Calculated properties

tetragonal copper dialuminide (CuAl₂) (space group I4/mcm), chemical (antisite) disorder, degree of long-range order η = 0.51, 1 for perfect order, 0 for a random alloy by GGA-PBEsol (remark: the lattice partly rebuilt itself on relaxing; a cell changed shape, which a film might not allow) -> d_min(Cu–Cu) 2.34 angstrom, closest Cu···Al contact 2.34 angstrom, d_min(Al–Al) 2.51 angstrom